formula	space group	theory	first plasmon energy E<sub>p</sub> (best-conducting or mean polarisation) [eV]
ScAlTe	P4/nmm	r2SCAN+rVV10, for the best-conducting or the mean polarisation	16.59
CaPdGa	Pnma, no. 62	r2SCAN, for the best-conducting or the mean polarisation	6.45